Computed values

compound; space group; case; functional; remark; result
cubic Zn7MgSe8; F-43m; W_{Zn}, ordered compound, not a random alloy, Wyckoff site 4b, 4 × Se at d_avg = 2.47 Å; r2SCAN; the spin is unsure; "unpaired electrons (charge +2) 2; unpaired electrons (charge 0) 0.0; local moment on the W atom (charge +2, in its PAW sphere) 1.61 μB"
α-As2Se3; -; Re_{As}, Wyckoff position 4e, coordinated by 3 Se at 2.43 Å on average; r2SCAN+rVV10; "a lower state may be missing; the spin is unsure"; "unpaired electrons (charge 0) 0.0; unpaired electrons (charge -1) 1; unpaired electrons (charge -2) 0.0; local moment on the Re atom (charge -1, in its PAW sphere) 0.81 μB"
tetragonal AlInP2; P-4m2; Ge_{P}; r2SCAN; -; "unpaired electrons (charge +1) 0.0; unpaired electrons (charge 0) 1; unpaired electrons (charge -1) 0.0; local moment on the Ge atom (charge 0, in its PAW sphere) 0.20 μB"
rutile GeO2; P42/mnm; Ba on Ge's site; r2SCAN; -; "unpaired electrons (charge 0) 0.0; unpaired electrons (charge -1) 1; unpaired electrons (charge -2) 0.0; local moment on the Ba atom (charge -1, in its PAW sphere) 0.15 μB"
cubic AlGa3P4; P-43m; N_{i}, ordered alloy; r2SCAN; "the spin is unsure; a lower state may be missing"; "unpaired electrons (charge +2) 1; unpaired electrons (charge 0) 1; unpaired electrons (charge -1) 0.0; local moment on the N atom (charge +2, in its PAW sphere) 0.28 μB; local moment on the N atom (charge 0, in its PAW sphere) 0.08 μB"
tetragonal TiBaO3; -; Mn_{i}; r2SCAN; "the perfect host is probably unstable at 0 K; a lower state may be missing"; "unpaired electrons (charge +3) 4; unpaired electrons (charge +2) 3; local moment on the Mn atom (charge +3, in its PAW sphere) 3.46 μB; local moment on the Mn atom (charge +2, in its PAW sphere) 2.75 μB"
cubic Zn4SeS3; P-43m; Co_{Zn}, ordered alloy; r2SCAN; -; "unpaired electrons (charge +1) 4; unpaired electrons (charge 0) 3; unpaired electrons (charge -1) 2; local moment on the Co atom (charge +1, in its PAW sphere) 2.63 μB; local moment on the Co atom (charge 0, in its PAW sphere) 2.45 μB; local moment on the Co atom (charge -1, in its PAW sphere) 1.83 μB"
Ga7AlAs8; F-43m; Co on Ga's site, an ordered alloy, on the 4a site with 4 As neighbours at a mean 2.46 Å; r2SCAN; -; "unpaired electrons (charge 0) 2; unpaired electrons (charge -1) 3; local moment on the Co atom (charge 0, in its PAW sphere) 1.95 μB; local moment on the Co atom (charge -1, in its PAW sphere) 2.18 μB"
cubic CaF2; Fm-3m; Re_{Ca}; r2SCAN; the spin is unsure; "unpaired electrons (charge +4) 1; unpaired electrons (charge +3) 2; unpaired electrons (charge +2) 1; unpaired electrons (charge +1) 0.0; unpaired electrons (charge 0) 3; unpaired electrons (charge -1) 2"
Al2SbAs; P-4m2; Zn on Al's site, an ordered alloy; r2SCAN+rVV10; -; "unpaired electrons (charge 0) 1; unpaired electrons (charge -1) 0.0; local moment on the Zn atom (charge 0, in its PAW sphere) 0.04 μB"
CdTe; -; Ge_{Cd}; r2SCAN+rVV10; -; "unpaired electrons (charge +2) 0.0; unpaired electrons (charge +1) 1; unpaired electrons (charge 0) 0.0; local moment on the Ge atom (charge +1, in its PAW sphere) 0.12 μB"
monoclinic Al7GaN8; Cm; Ag_{i}, ordered alloy; r2SCAN; "the spin is unsure; a lower state may be missing"; "unpaired electrons (charge +2) 1; unpaired electrons (charge +1) 0.0; unpaired electrons (charge -1) 0.0; local moment on the Ag atom (charge +2, in its PAW sphere) 0.15 μB"
MgZnSe2; P-4m2; Rh on Zn's site, an ordered alloy; r2SCAN+rVV10; the spin is unsure; "unpaired electrons (charge +2) 1; unpaired electrons (charge +1) 2; unpaired electrons (charge 0) 3; unpaired electrons (charge -1) 2; local moment on the Rh atom (charge +2, in its PAW sphere) 0.51 μB; local moment on the Rh atom (charge +1, in its PAW sphere) 1.17 μB"
ferroelectric LiNbO3; R3c; Ag on Nb's site; r2SCAN; the spin is unsure; "unpaired electrons (charge -4) 0.0; local moment on the Ag atom (charge +6, in its PAW sphere) 0.07 μB; local moment on the Ag atom (charge +4, in its PAW sphere) 0.14 μB; local moment on the Ag atom (charge +3, in its PAW sphere) 0.16 μB; local moment on the Ag atom (charge -1, in its PAW sphere) 0.31 μB; local moment on the Ag atom (charge -3, in its PAW sphere) 0.46 μB"
monoclinic Al7InN8; Cm; Sr_{In}, ordered alloy; r2SCAN; the spin is unsure; "unpaired electrons (charge +1) 2; unpaired electrons (charge 0) 1; unpaired electrons (charge -1) 0.0; local moment on the Sr atom (charge +1, in its PAW sphere) 0.19 μB"
rhombohedral Bi3SbTe6; R-3m; Ru_{i}, ordered alloy; r2SCAN+rVV10; "the spin is unsure; a lower state may be missing"; "unpaired electrons (charge +2) 0.0; unpaired electrons (charge +1) 1; unpaired electrons (charge 0) 2; unpaired electrons (charge -2) 0.0; local moment on the Ru atom (charge +1, in its PAW sphere) 0.50 μB; local moment on the Ru atom (charge 0, in its PAW sphere) 1.04 μB"
rhombohedral YOF; -; Ni_{Y}; r2SCAN; -; "unpaired electrons (charge +2) 1; unpaired electrons (charge 0) 3; unpaired electrons (charge -1) 2; unpaired electrons (charge -2) 1; unpaired electrons (charge -3) 0.0; local moment on the Ni atom (charge +2, in its PAW sphere) 0.89 μB"
baddeleyite (ZrO2); -; Ta_{i}; r2SCAN; "the spin is unsure; a lower state may be missing"; unpaired electrons (charge 0) 1
Aurivillius-phase SrBi2Ta2O9; Cmc21; W on Sr's site; r2SCAN; the spin is unsure; "unpaired electrons (charge +4) 0.0; unpaired electrons (charge +3) 1; unpaired electrons (charge +2) 2; unpaired electrons (charge +1) 1; unpaired electrons (charge 0) 0.0; local moment on the W atom (charge +3, in its PAW sphere) 0.87 μB"
ferroelectric TaLiO3; R3c; Pd_{Ta}; r2SCAN; the spin is unsure; "unpaired electrons (charge +2) 3; unpaired electrons (charge +1) 2; unpaired electrons (charge 0) 1; unpaired electrons (charge -1) 0.0; unpaired electrons (charge -2) 1; unpaired electrons (charge -3) 2"
2H-MoTe2; -; Sc_{Mo}; r2SCAN+rVV10; the spin is unsure; "unpaired electrons (charge -1) 2; unpaired electrons (charge -2) 1; unpaired electrons (charge -3) 0.0; local moment on the Sc atom (charge -1, in its PAW sphere) 0.08 μB; local moment on the Sc atom (charge -2, in its PAW sphere) 0.04 μB"
monoclinic Al7BN8; Cm; Sr_{B}, ordered alloy; r2SCAN; -; "unpaired electrons (charge 0) 1; unpaired electrons (charge -1) 0.0"
AlSb; -; Mn_{i}; r2SCAN+rVV10; "a lower state may be missing; the guest may have taken a host atom's site"; "unpaired electrons (charge -1) 4; local moment on the Mn atom (charge -1, in its PAW sphere) 3.79 μB"
cubic CdMg3Te4; P-43m; P_{Mg}, ordered alloy; r2SCAN+rVV10; -; "unpaired electrons (charge +2) 1; unpaired electrons (charge +1) 0.0; unpaired electrons (charge 0) 1; unpaired electrons (charge -1) 0.0; unpaired electrons (charge -2) 1; local moment on the P atom (charge +2, in its PAW sphere) 0.09 μB"